Simulation summary

Within DFT (PBEsol), Ba2SnTiO6 (Fm-3m) (uniaxial strain ε = -3% along [110]) (remark: doubtful) is found to have a hole effective mass mh* harmonically averaged over directions of 1.047 m_e.
Within revPBE, Ba2ZrSnO6 (P4/mmm) is found to have a hole effective mass mh* harmonically averaged over directions of 1.481 m_e.
Within LAK, TlBiSe2 (R-3m) is found to have a hole effective mass mh* harmonically averaged over directions of 0.293 m_e.
Within DFT-LDA, ordered Ga0.5Al0.5BN2 (Pmm2) is found to have a hole effective mass mh* harmonically averaged over directions of 0.730 m_e.
Within DFT (r2SCAN), InYAl2N4 (P-42m) is found to have a hole effective mass mh* harmonically averaged over directions of 1.557 m_e.
MgTiS3 (P4mm) was studied in vdW-DF-C09 (remark: doubtful), where its hole effective mass mh* harmonically averaged over directions equals 0.722 m_e.
2H-MoTe2 (P63/mmc) (P = 1 GPa) was studied in rev-vdW-DF2, where its hole effective mass mh* harmonically averaged over directions equals 1.464 m_e.
Al3B3N5As (Cm) was studied in DFT (PBEsol), where its hole effective mass mh* harmonically averaged over directions equals 0.572 m_e.